{"compound": "reaction 1/2 [RhCl(PF3)2]2(g) + 1/4 Si2H6(g) → Rh(s) + 2 PF3(g) + 1/2 SiCl2(g) + 3/4 H2(g)", "method": "ωB97M-V with measured sublimation enthalpies", "remark": "this method missed its lab check", "ΔH(298 K) of reaction [eV]": 0.51}
{"compound": "reaction 7 Al(C2H5)3(g) + [NiCl2]2(g) → Ni2Al3(s) + 4 Al(C2H5)2Cl(g) + 13 C2H4(g) + 13/2 H2(g)", "method": "ωB97M-V with measured sublimation enthalpies and rev-vdW-DF2's formation energy of the solid", "remark": "this method missed its lab check", "ΔH(298 K) of reaction [eV]": 1.76}